Relaxed structures from a DFT study of interstitial H near the interface of SiO2 on relaxed Si0.25Ge0.75(001)

They can include metastable forms and reference structures, such as a clean host or a free molecule. Learned potentials proposed many of the starting structures, and made any amorphous part.

A periodic cell (Ge140H9O144Si132, net moment 1 μB), relaxed in HSE06:
425
Lattice="11.2212 11.2212 0 -11.2212 11.2212 0 0.0683 0.5976 30.4881" pbc="T T T"
O -0.647 5.578 0.112
O -0.632 16.749 0.092
O -0.092 0.304 0.365
O -0.056 11.544 0.361
Ge 1.684 7.421 0.487
O -5.777 9.327 0.462
O 5.392 9.302 0.471
O -7.731 10.976 0.468
O 3.602 11.125 0.455
Ge 6.693 12.398 0.502
Ge 1.671 18.636 0.494
Si 4.812 4.854 0.746
Si -4.524 6.386 0.738
Si 4.808 16.05 0.724
Si 0.974 1.465 0.797
Si -1.11 10.393 0.85
Si 10.079 10.362 0.836
Si 0.993 12.715 0.812
Si -4.515 17.622 0.763
Si -1.577 4.504 0.895
Si -1.588 15.703 0.885
Si -5.307 8.387 1.717
Si 5.897 8.385 1.736
Si -8.487 11.556 1.83
Si 2.783 11.605 1.821
Ge 2.912 5.824 1.885
Ge -5.524 14.132 1.887
Ge 5.686 14.162 1.929
Ge 2.921 17.042 1.879
Ge 0.121 8.646 1.967
Ge 8.35 11.415 2.04
Ge 0.1 19.857 1.967
Ge -0.148 3.041 2.088
Ge -0.15 14.262 2.113
Ge -2.762 11.425 2.172
Ge -2.891 5.761 2.331
Ge -2.878 16.972 2.332
Ge 1.47 4.402 3.33
Ge -6.913 7.288 3.277
Ge 4.306 7.274 3.288
Ge -4.152 9.827 3.333
Ge 7.067 9.827 3.336
Ge -9.654 10.016 3.337
Ge 1.612 10.024 3.315
Ge -7.038 12.815 3.289
Ge 4.185 12.84 3.332
Ge 1.474 15.632 3.335
Ge -1.345 7.285 3.426
Ge -1.347 18.494 3.438
Ge -1.5 1.613 3.508
Ge -1.417 12.838 3.601
Ge -4.167 15.379 3.56
Ge 7.028 15.421 3.585
Ge 0.035 0.144 4.749
Si 2.848 2.996 4.742
Ge -5.624 11.316 4.68
Ge 5.602 11.318 4.691
Ge 5.593 5.729 4.759
Ge -5.636 5.768 4.78
Ge 0.044 5.785 4.774
Si -8.3 8.626 4.756
Si -2.721 8.618 4.842
Si 2.933 8.625 4.761
Si 8.485 8.611 4.839
Ge 0.116 11.352 4.792
Si 2.848 14.239 4.768
Ge 0.049 17.008 4.786
Si -2.771 2.948 4.989
Si -2.757 14.165 5.013
Ge 1.451 1.594 6.127
Ge 1.486 7.223 6.125
Ge -4.149 18.372 6.139
Ge 1.488 18.447 6.134
Si -1.348 4.386 6.2
Si 4.193 4.36 6.152
Ge -4.143 7.17 6.151
Si -6.978 9.982 6.151
Si -1.336 9.988 6.174
Si 4.249 9.981 6.159
Si 9.865 9.986 6.172
Ge -4.213 12.707 6.19
Ge 7.01 12.714 6.192
Ge 1.488 12.825 6.17
Si -1.344 15.614 6.215
Si 4.196 15.603 6.167
Ge -5.578 8.601 7.539
Ge 5.646 8.589 7.536
Ge -8.362 11.38 7.547
Ge -5.621 14.187 7.548
Ge 0.044 2.986 7.565
Ge -2.746 5.764 7.584
Ge 2.841 5.767 7.555
Ge 0.042 8.595 7.568
Ge -2.739 11.345 7.581
Ge 8.476 11.347 7.584
Ge 2.884 11.379 7.574
Ge 0.046 14.208 7.578
Ge 5.603 14.195 7.551
Ge -2.747 16.99 7.59
Ge 2.838 16.996 7.57
Ge 0.037 19.824 7.564
Ge -1.369 1.582 8.99
Ge 1.455 4.36 8.999
Ge -6.986 7.205 8.976
Ge -1.38 7.201 9.009
Ge 4.232 7.197 8.97
Ge 7.068 9.948 8.995
Ge -9.755 9.977 9.001
Ge -4.151 9.952 8.995
Ge 1.47 9.974 9.005
Ge -7.008 12.809 9.008
Ge -1.37 12.802 8.994
Ge 4.229 12.814 9.025
Ge -4.159 15.553 8.985
Ge 1.456 15.584 9.009
Ge 7.064 15.555 8.989
Ge -1.38 18.428 9.011
Si -2.74 2.969 10.389
Ge 0.009 5.741 10.399
Si -8.355 8.587 10.395
Si -2.781 8.588 10.402
Si 2.867 8.581 10.395
Ge -5.568 11.383 10.395
Ge 0.037 11.38 10.414
Ge 5.661 11.38 10.405
Si -8.369 14.218 10.405
Si -2.743 14.19 10.388
Si 2.854 14.22 10.412
Ge -5.601 16.978 10.374
Ge 0.007 16.967 10.403
Ge 5.622 16.981 10.376
Si -2.78 19.812 10.404
Ge 0.037 22.604 10.413
Si -6.97 9.968 11.745
Si -1.404 9.966 11.736
Si 4.251 9.965 11.745
Si -1.403 21.19 11.736
Si -1.389 4.333 11.774
Ge -4.186 7.183 11.775
Ge 1.461 7.154 11.759
Ge -9.755 12.836 11.803
Ge -4.13 12.819 11.79
Ge 1.466 12.835 11.803
Ge 7.097 12.819 11.795
Si -6.999 15.594 11.762
Si -1.392 15.555 11.772
Si 4.224 15.597 11.766
Ge -4.188 18.403 11.772
Ge 1.462 18.379 11.759
Ge -2.79 5.722 13.146
Ge -0.034 8.546 13.085
Ge -8.302 11.387 13.146
Ge 2.917 11.383 13.144
Ge -2.79 16.945 13.144
Ge -0.031 19.771 13.084
Ge 0.024 3.014 13.223
Ge 2.834 5.715 13.206
Ge -5.633 8.58 13.189
Ge 5.589 8.578 13.189
Ge -2.726 11.364 13.184
Ge 8.499 11.365 13.188
Ge 0.021 14.235 13.22
Ge -5.559 14.279 13.158
Ge 5.663 14.279 13.159
Ge 2.834 16.939 13.208
Ge 1.401 9.959 14.412
Ge 1.404 21.182 14.412
Ge -1.381 7.092 14.548
Ge -1.378 18.316 14.546
Ge 4.133 7.201 14.633
Ge -4.125 9.917 14.575
Ge 7.096 9.918 14.574
Ge -6.873 12.828 14.573
Ge -1.375 12.822 14.636
Ge 4.345 12.826 14.569
Ge 9.848 12.823 14.639
Ge 4.133 18.425 14.634
Ge 1.455 4.345 14.728
Ge 1.451 15.567 14.726
Ge -4.216 15.681 14.678
Ge 7.004 15.681 14.683
Si -2.711 8.522 15.933
Si 2.656 8.605 15.925
Ge 0.097 11.344 15.94
Si -2.707 19.746 15.929
Si 2.657 19.828 15.926
Ge 0.101 22.568 15.94
Ge -5.455 11.367 15.989
Ge 5.761 11.366 15.986
Si -8.321 14.096 16.037
Si 2.893 14.092 16.029
Si -2.791 14.242 15.989
Si 8.429 14.238 15.991
Ge 0.015 5.818 16.132
Ge 5.566 5.926 16.129
Ge 0.013 17.041 16.132
Ge 5.563 17.15 16.134
Ge -7.444 10.382 17.027
Ge 3.774 10.381 17.025
Si -0.91 9.518 17.101
Si -9.166 12.091 17.112
Si 2.052 12.089 17.113
Si -0.907 20.742 17.1
Si 0.822 7.838 17.256
Si -4.006 12.777 17.338
Si 7.205 12.776 17.338
Si 0.822 19.06 17.257
Si -4.164 7.385 17.427
Si 7.059 7.384 17.413
Si -6.949 15.524 17.375
Si 4.259 15.524 17.365
Ge -1.311 4.202 17.485
Ge -1.314 15.428 17.489
H -0.293 3.159 17.969
H -0.294 14.386 17.973
O -2.805 12.147 18.297
O 8.393 12.136 18.306
O -3.479 6.263 18.371
O 6.488 8.543 18.44
O -3.478 17.491 18.367
O 3.3 5.08 18.489
O -4.726 8.54 18.465
H -7.246 10.03 18.498
H 3.973 10.031 18.497
Si -5.675 13.895 18.532
Si 5.535 13.901 18.524
O 3.277 16.295 18.475
O -1.334 9.961 18.632
O -1.328 21.19 18.631
O -9.361 12.045 18.769
O 1.858 12.04 18.77
O 1.012 7.714 18.906
O 1.008 18.936 18.906
O -6.864 12.842 18.957
O 4.35 12.849 18.964
Si -2.339 5.498 19.216
Si -2.345 16.725 19.221
Si -2.214 11.094 19.374
Si 8.999 11.087 19.377
O 0.89 5.227 19.628
Si 2.38 4.636 19.746
Si -8.295 12.822 19.707
Si 2.918 12.822 19.712
Si 2.374 15.854 19.745
O 0.887 16.456 19.654
O 2.279 3.056 19.846
O -1.281 6.608 19.763
O 2.261 14.274 19.847
O -1.287 17.832 19.771
Si 6.65 9.146 19.936
O -5 14.393 19.915
O 6.21 14.418 19.899
Si 0.318 6.705 19.963
Si -4.567 9.165 19.952
O -3.517 10.384 20.027
O 7.713 10.353 20.034
Si 0.312 17.936 19.973
O -3.068 4.825 20.505
O -6.012 9.695 20.485
O 5.211 9.689 20.472
O -1.255 11.831 20.472
O 9.949 11.838 20.475
O -3.082 16.056 20.506
O -4.072 8.028 21.009
O 7.124 7.981 20.973
Si -4.52 15.482 20.984
Si 6.701 15.501 20.968
O 5.589 16.673 21.023
O 2.968 5.147 21.146
O 2.995 16.355 21.134
O -5.66 16.625 21.051
O -8.034 12.23 21.169
O 3.18 12.231 21.174
O 3.98 7.518 21.274
O 3.961 18.746 21.268
O 0.65 7.135 21.477
O 0.64 18.388 21.482
Si 4.21 5.98 21.706
Si -6.807 9.005 21.727
Si 4.431 9.002 21.723
Si 4.225 17.21 21.686
Si -0.657 11.47 21.944
Si 10.557 11.477 21.943
O 3.145 9.845 22.19
O -8.093 9.851 22.191
O -1.162 9.962 22.188
O -10.275 11.472 22.159
O 0.954 11.454 22.175
O -1.159 21.187 22.183
Si -8.67 11.362 22.36
Si 2.561 11.352 22.367
O -4.361 14.712 22.38
O 6.821 14.731 22.366
Si -4.293 8.015 22.615
Si 6.93 7.97 22.582
O -5.697 8.794 22.913
O 5.558 8.8 22.898
O -1.299 12.472 23.029
O 9.916 12.465 23.04
Si 0.479 6.888 23.059
O -4.362 17.685 23.146
Si 0.493 18.136 23.067
O -4.314 6.498 23.153
O 4.182 5.832 23.313
O 8.174 8.613 23.323
O 4.22 17.037 23.292
O -0.201 5.461 23.385
O -3.103 8.73 23.389
O -0.245 16.736 23.376
Si -1.57 9.148 23.506
Si -1.559 20.362 23.496
O -0.523 7.962 23.698
O -0.434 19.258 23.745
O 1.897 7.01 23.806
O -8.151 11.895 23.797
O 3.093 11.874 23.804
O 1.926 18.184 23.786
Si -4.65 14.264 23.896
Si 6.55 14.282 23.884
O -6.009 13.414 24.025
O 5.175 13.464 24.043
O -3.486 13.247 24.349
O 7.701 13.239 24.307
O -1.361 3.441 24.394
Si -1.878 13.183 24.354
Si 9.307 13.172 24.354
O -1.335 14.678 24.375
Si 3.182 6.329 24.487
Si 3.204 17.492 24.467
Si -4.047 5.922 24.646
Si -1.105 16.228 24.645
Si -4.083 17.136 24.648
Si -1.085 4.985 24.652
O -2.451 5.826 24.83
O -1.526 10.048 24.808
O 9.565 10.056 24.787
Si -7.143 12.613 24.846
O -4.69 15.634 24.78
O 6.558 15.647 24.774
O -2.486 17.042 24.831
Si 4.08 12.607 24.861
O 2.799 16.197 25.323
O 2.786 5.052 25.373
O 3.914 7.43 25.409
O 3.923 18.564 25.425
O -4.697 6.978 25.697
O 6.495 6.99 25.687
O -1.416 12.434 25.711
O 9.722 12.421 25.726
O 3.191 13.648 25.706
O -7.991 13.707 25.663
O -6.499 11.576 25.925
O 4.77 11.597 25.937
O -0.251 5.158 26.015
Si -0.99 10.911 26.018
Si 10.136 10.889 26.003
O -0.267 16.408 26.006
O 0.623 10.793 26.13
O 0.528 21.989 26.078
Si 3.227 3.905 26.408
Si -6.041 7.57 26.412
Si 5.171 7.625 26.408
Si 3.221 15.089 26.406
O -6.03 9.141 26.796
O 5.225 9.189 26.835
Si -6.784 10.536 27.148
O 4.653 15.415 27.075
O -6.575 15.465 27.091
O -8.392 10.377 27.246
Si 4.52 10.607 27.208
O -1.63 10.318 27.38
O 9.524 10.268 27.366
O 2.914 10.47 27.379
Si -9.848 11.011 27.439
Si 1.429 11.048 27.514
O 2.188 3.829 27.615
Si -0.487 5.077 27.601
O 2.188 15.076 27.62
Si -0.488 16.33 27.593
O -9.897 12.587 27.747
O 4.97 6.772 27.765
O 1.315 12.618 27.825
O 5.011 17.934 27.774
O -1.989 5.579 27.958
O -1.981 16.841 27.967
O -0.272 3.551 28.146
O -0.276 14.809 28.148
Si 5.24 16.39 28.216
Si -5.995 16.459 28.219
O 0.58 6.094 28.284
O 6.801 15.986 28.343
O -4.425 16.087 28.309
O 0.593 17.341 28.263
Si 1.178 2.842 28.363
Si 1.174 14.11 28.393
O -6.321 11.046 28.622
O 0.605 21.458 28.636
Si -0.909 9.769 28.718
O 0.651 10.242 28.683
O 5.057 11.168 28.651
Si -0.946 20.967 28.699
O -0.866 8.171 28.877
O -0.885 19.375 28.896
Si -3.149 5.437 29.069
Si -3.15 16.704 29.069
H -5.558 14.021 29.297
Si 0.183 7.088 29.504
Si 0.181 18.299 29.506
O 4.52 5.085 29.663
O -3.684 6.835 29.74
H 7.454 13.546 29.748
O 4.528 16.211 29.655
O -3.67 18.095 29.767
O 1.57 2.781 29.921
O 9.486 10.385 29.946
O -1.706 10.401 29.966
H -3.442 13.062 30.039
O 1.561 14.086 29.953
Si -6.222 11.287 30.24
O -2.584 15.715 30.246
O -2.551 4.487 30.258
Si 5.119 11.338 30.288
H 2.76 9.031 30.431
Ge -4.897 13.249 30.448
H 2.736 20.25 30.428

A periodic cell (Ge140H9O144Si132, charge -1), relaxed in HSE06:
425
Lattice="11.2212 11.2212 0 -11.2212 11.2212 0 0.0683 0.5976 30.4881" pbc="T T T"
O -0.61 5.55 0.147
O -0.619 16.803 0.119
O -7.561 11.166 0.187
O -0.037 0.245 0.425
O -5.792 9.331 0.437
O -0.073 11.517 0.379
Ge 1.702 7.392 0.496
O 5.382 9.289 0.477
O 3.592 11.113 0.468
Ge -4.471 12.423 0.506
Ge 6.695 12.38 0.514
H -7.577 13.597 0.532
Ge 1.685 18.672 0.538
Si 0.894 1.535 0.729
Si -4.548 6.389 0.747
Si 4.795 16.045 0.734
Si 0.979 12.692 0.812
Si -6.359 16.04 0.767
Si -4.501 17.617 0.769
Si -1.575 4.481 0.898
Si 10.124 10.311 0.886
Si -1.121 10.352 0.853
Si -1.559 15.744 0.912
Si -8.109 12.352 1.201
Si -5.354 8.389 1.712
Si 5.897 8.375 1.743
Si 2.769 11.593 1.833
Ge 2.934 5.786 1.887
Ge 5.676 14.15 1.929
Ge 2.913 17.04 1.892
Ge 0.121 8.616 1.967
Ge 8.365 11.394 2.042
Ge -5.447 14.183 1.993
Ge -2.854 11.403 2.054
Ge -0.147 14.262 2.106
Ge 0.191 19.906 2.08
Ge -0.194 3.009 2.154
Ge -2.907 5.744 2.32
Ge -2.852 17.015 2.353
Ge -9.501 10.227 3.234
Ge 1.464 4.38 3.334
Ge -6.962 7.314 3.296
Ge 4.304 7.259 3.293
Ge -4.161 9.807 3.32
Ge 7.068 9.817 3.341
Ge 1.595 10.012 3.32
Ge -7.019 12.824 3.292
Ge 4.174 12.833 3.338
Ge 1.465 15.629 3.348
Ge -1.356 7.258 3.425
Ge -1.318 18.527 3.449
Ge -1.492 12.826 3.523
Ge 9.707 12.785 3.569
Ge -4.121 15.445 3.612
Ge 7.01 15.416 3.591
Si 2.835 2.971 4.746
Si -8.398 8.67 4.732
Ge -11.175 11.282 4.745
Ge -5.657 11.274 4.666
Ge 5.596 11.309 4.692
Ge 0.053 11.356 4.745
Ge 5.589 5.741 4.79
Ge -5.664 5.774 4.769
Ge 0.038 5.768 4.776
Si -2.74 8.601 4.83
Si 2.923 8.614 4.76
Si 2.834 14.232 4.773
Ge 0.034 17.004 4.8
Si 8.485 8.608 4.857
Si -2.794 2.937 4.998
Si -2.756 14.153 5.018
Ge 1.414 1.568 6.116
Ge -4.162 7.161 6.146
Ge 1.475 7.214 6.125
Si -7.017 9.947 6.142
Ge 1.446 12.811 6.143
Ge 1.481 18.443 6.138
Si 4.178 4.348 6.15
Si -1.36 4.372 6.203
Si -1.357 9.979 6.16
Si 4.239 9.973 6.158
Si 9.845 9.99 6.196
Ge -4.242 12.693 6.166
Ge 6.99 12.709 6.206
Si -1.342 15.593 6.224
Si 4.181 15.603 6.17
Ge -4.158 18.382 6.157
Ge -5.594 8.597 7.534
Ge 5.636 8.593 7.548
Ge -8.375 11.375 7.537
Ge -5.633 14.176 7.544
Ge 0.038 2.975 7.564
Ge -2.759 5.76 7.578
Ge 2.83 5.758 7.555
Ge 0.028 8.593 7.559
Ge -2.76 11.34 7.567
Ge 8.455 11.342 7.601
Ge 2.855 11.373 7.554
Ge 0.044 14.198 7.588
Ge 5.584 14.193 7.555
Ge -2.755 16.979 7.589
Ge 2.821 16.991 7.576
Ge 0.02 19.812 7.568
Ge -1.38 1.58 8.993
Ge 1.442 4.354 8.999
Ge -6.996 7.198 8.976
Ge -1.392 7.198 9.004
Ge 4.22 7.192 8.97
Ge -4.165 9.946 8.99
Ge -9.764 9.969 8.996
Ge 1.457 9.967 8.999
Ge 7.05 9.95 9.012
Ge -7.023 12.799 9.004
Ge -1.386 12.792 8.987
Ge 4.203 12.808 9.016
Ge -4.17 15.543 8.981
Ge 1.452 15.574 9.018
Ge 7.055 15.552 8.987
Ge -1.391 18.419 9.015
Ge -0.001 5.74 10.397
Si -2.79 8.587 10.397
Si 2.856 8.578 10.394
Ge -5.579 11.379 10.393
Ge 0.024 11.374 10.409
Ge 5.638 11.382 10.407
Si -8.378 14.214 10.403
Si -2.752 14.185 10.387
Si 2.846 14.213 10.419
Si 8.473 14.189 10.391
Ge -5.611 16.971 10.371
Ge -0.002 16.959 10.405
Ge 5.614 16.978 10.375
Si -2.791 19.806 10.407
Si 2.857 19.806 10.394
Ge 0.029 22.597 10.41
Si -6.979 9.965 11.746
Si -1.413 9.962 11.734
Si 4.238 9.962 11.748
Si -1.412 21.187 11.736
Si -1.396 4.333 11.775
Ge -4.194 7.181 11.773
Ge 1.45 7.153 11.758
Ge -9.763 12.831 11.8
Ge -4.141 12.816 11.788
Ge 1.455 12.829 11.802
Ge 7.085 12.818 11.793
Si -1.399 15.549 11.774
Si -7.009 15.59 11.762
Si 4.22 15.592 11.768
Ge -4.198 18.396 11.772
Ge 1.455 18.375 11.758
Ge -2.795 5.726 13.145
Ge -0.04 8.548 13.085
Ge -8.308 11.385 13.146
Ge 2.908 11.381 13.144
Ge -2.798 16.941 13.144
Ge -0.038 19.768 13.083
Ge 0.019 3.012 13.221
Ge 2.826 5.714 13.206
Ge -5.637 8.579 13.19
Ge 5.582 8.574 13.187
Ge -2.733 11.363 13.18
Ge 8.489 11.363 13.187
Ge 0.016 14.232 13.221
Ge -5.568 14.278 13.157
Ge 5.661 14.279 13.163
Ge 2.833 16.938 13.206
Ge 1.394 9.962 14.413
Ge 1.397 21.178 14.412
Ge -1.386 7.096 14.548
Ge -1.385 18.314 14.544
Ge 4.127 7.201 14.632
Ge -4.132 9.921 14.575
Ge 7.091 9.911 14.575
Ge -6.88 12.829 14.576
Ge -1.382 12.82 14.633
Ge 4.343 12.822 14.568
Ge 9.843 12.822 14.638
Ge 4.133 18.421 14.637
Ge 1.448 4.344 14.729
Ge 1.453 15.565 14.722
Ge -4.225 15.681 14.678
Ge 7.005 15.682 14.683
Si -2.71 8.533 15.931
Si 2.654 8.61 15.921
Ge 0.097 11.354 15.943
Si -2.71 19.743 15.936
Si 2.655 19.826 15.925
Ge 0.095 22.565 15.941
Ge -5.458 11.37 15.994
Ge 5.76 11.362 15.987
Si -8.327 14.099 16.041
Si 2.901 14.096 16.029
Si -2.797 14.239 15.983
Si 8.431 14.243 15.993
Ge 0.009 5.82 16.131
Ge 5.561 5.932 16.131
Ge 0.016 17.041 16.123
Ge 5.571 17.151 16.137
Ge -7.449 10.382 17.026
Ge 3.769 10.385 17.03
Si -0.909 9.528 17.101
Si -9.171 12.09 17.112
Si 2.053 12.102 17.116
Si -0.909 20.74 17.106
Si 0.819 7.844 17.242
Si -4.006 12.781 17.344
Si 7.212 12.772 17.331
Si 0.822 19.057 17.255
Si -4.158 7.396 17.422
Si 7.058 7.383 17.425
Si -6.949 15.529 17.374
Si 4.273 15.52 17.368
Ge -1.316 4.213 17.497
Ge -1.309 15.423 17.469
H -0.295 3.175 17.986
H -0.294 14.379 17.956
O 8.41 12.142 18.297
O -2.804 12.155 18.308
O -3.46 6.299 18.387
O -4.732 8.56 18.446
O -3.487 17.476 18.371
O 3.309 5.086 18.497
O 6.502 8.537 18.469
H -7.257 10.029 18.498
H 3.965 10.033 18.503
Si -5.676 13.901 18.533
Si 5.552 13.893 18.526
O 3.287 16.293 18.473
O -1.32 9.976 18.638
O -1.33 21.187 18.64
O -9.364 12.04 18.771
O 1.859 12.074 18.774
O 1.017 7.726 18.89
O -6.869 12.847 18.948
O 1.016 18.923 18.905
O 4.366 12.845 18.973
Si -2.333 5.518 19.233
Si -2.337 16.711 19.202
Si -2.207 11.103 19.381
Si 9.006 11.098 19.377
O 0.877 16.43 19.614
O 0.917 5.25 19.665
Si -8.298 12.826 19.7
Si 2.934 12.827 19.721
Si 2.377 15.866 19.74
O 2.267 3.058 19.832
Si 2.398 4.638 19.757
O -1.263 6.612 19.792
O -1.285 17.825 19.753
Si -4.568 9.175 19.935
O 2.31 14.288 19.897
O -5.025 14.399 19.929
O 6.256 14.389 19.897
Si 0.338 6.731 19.967
Si 6.66 9.162 19.955
O -3.504 10.381 20.031
O 7.707 10.383 20.035
Si 0.314 17.912 19.955
O -3.078 4.853 20.518
O -6.007 9.719 20.47
O 5.212 9.687 20.487
O -1.256 11.845 20.486
O 9.961 11.846 20.473
O -3.056 16.024 20.488
O -4.089 8.02 20.981
O 7.157 8.028 21.016
Si -4.499 15.485 20.98
Si 6.71 15.476 20.978
O 5.55 16.599 21.04
O 2.953 16.437 21.12
O -5.605 16.66 21.054
O 3.023 5.11 21.157
O -8.028 12.244 21.165
O 3.187 12.209 21.174
O 3.98 7.507 21.27
O 4.035 18.762 21.314
O 0.698 7.211 21.461
O 0.647 18.336 21.471
Si 4.248 5.976 21.707
Si -6.769 9.04 21.737
Si 4.42 8.992 21.726
Si 4.22 17.21 21.707
Si 10.57 11.497 21.944
Si -0.659 11.485 21.959
O 3.123 9.825 22.184
O -8.07 9.865 22.194
O -1.174 9.979 22.195
O -10.26 11.479 22.163
O 0.953 11.461 22.189
O -1.15 21.209 22.194
Si 2.561 11.341 22.369
Si -8.654 11.376 22.36
O -4.337 14.728 22.382
O 6.87 14.698 22.371
Si -4.289 8.009 22.589
Si 6.938 8.026 22.623
O 5.527 8.796 22.916
O -5.632 8.884 22.909
Si 0.524 6.922 23.036
O 9.941 12.511 23.026
O -4.439 6.498 23.122
O -1.293 12.484 23.052
Si 0.474 18.095 23.054
O -4.292 17.736 23.173
O -0.25 5.524 23.273
O 4.244 5.826 23.314
O -3.021 8.582 23.349
O 4.163 17.015 23.307
O 8.122 8.763 23.386
O -0.215 16.675 23.389
Si -1.538 9.134 23.505
Si -1.559 20.381 23.502
O -0.4 8.038 23.725
O -0.528 19.179 23.674
O 1.94 6.937 23.79
O -8.126 11.911 23.791
O 3.112 11.855 23.802
O 1.89 18.209 23.808
Si -4.639 14.289 23.898
Si 6.589 14.262 23.893
O 5.268 13.354 24.028
O -6.016 13.467 24.021
O -1.19 3.468 24.446
Si -1.882 13.174 24.388
Si 9.414 13.219 24.379
O -3.489 13.257 24.355
O 7.809 13.335 24.383
Si 3.226 6.278 24.49
O -1.321 14.66 24.46
Si 3.171 17.513 24.485
Si -1.088 5.054 24.571
Si -4.123 5.908 24.601
O -2.526 5.767 24.691
Si -1.073 16.215 24.681
Si -4.043 17.156 24.667
O -1.607 10.035 24.806
Si -7.11 12.613 24.844
O 6.466 15.642 24.75
O -4.665 15.659 24.78
O -1.495 21.261 24.814
Si 4.115 12.581 24.853
O -2.449 17.041 24.856
O 2.841 4.982 25.352
O 3.931 7.374 25.437
O 2.776 16.235 25.367
O 3.917 18.599 25.411
O 3.25 13.681 25.641
O -4.713 6.969 25.679
O 6.525 6.996 25.711
O -1.446 12.396 25.737
O 9.866 12.422 25.708
O -7.971 13.648 25.722
O -0.294 5.464 25.908
O -6.407 11.564 25.869
Si -1.028 10.866 26.022
Si 10.284 10.897 26.018
O 4.758 11.571 25.955
O -0.228 16.434 26.029
O 0.586 10.735 26.113
O 0.677 21.98 26.118
Si 3.249 3.865 26.436
Si -6.045 7.582 26.406
Si 5.184 7.591 26.439
Si 3.235 15.093 26.401
O -5.999 9.149 26.799
O 5.207 9.155 26.862
O -6.551 15.409 27.122
O 4.658 15.424 27.079
Si -6.639 10.599 27.164
Si 4.499 10.577 27.223
O -1.654 10.254 27.381
O 9.644 10.32 27.384
O 2.891 10.433 27.36
O -8.242 10.535 27.399
Si -0.542 5.192 27.474
Si 1.404 11.009 27.49
Si -9.752 11.056 27.507
O 2.185 3.84 27.62
O 2.204 15.018 27.611
Si -0.459 16.329 27.618
O -0.363 3.601 27.768
O 5.006 6.716 27.784
O -9.938 12.628 27.779
O 1.292 12.585 27.772
O 4.998 17.943 27.763
O -2.032 5.666 27.906
O -1.955 16.843 27.976
O -0.268 14.79 28.134
Si 1.032 2.92 28.249
Si -5.951 16.403 28.241
Si 5.235 16.403 28.221
O 0.556 6.075 28.278
O -4.381 16.025 28.329
O 6.796 16.003 28.344
O 0.635 17.304 28.314
Si 1.17 14.068 28.375
O -5.98 11.142 28.552
Si -0.919 9.731 28.723
O 0.635 10.219 28.672
O 5.024 11.147 28.663
Si -0.852 20.979 28.718
O 0.704 21.464 28.678
O -0.803 19.379 28.846
O -0.864 8.138 28.907
Si -3.152 5.468 29.055
Si -3.122 16.695 29.082
Si 0.195 7.055 29.522
Si 0.232 18.313 29.526
O -3.699 6.848 29.749
O -6.632 16.228 29.688
O 4.517 16.223 29.655
O 1.093 3.002 29.838
H 7.44 13.539 29.754
H -3.674 13.585 29.778
O -3.669 18.083 29.76
O 1.556 14.02 29.932
O -1.716 10.377 29.959
O 9.558 10.352 29.97
O -2.514 4.5 30.205
Si -5.998 11.35 30.186
Si 5.108 11.327 30.301
O -2.532 15.738 30.266
H 2.764 9.013 30.434
H 2.786 20.255 30.481
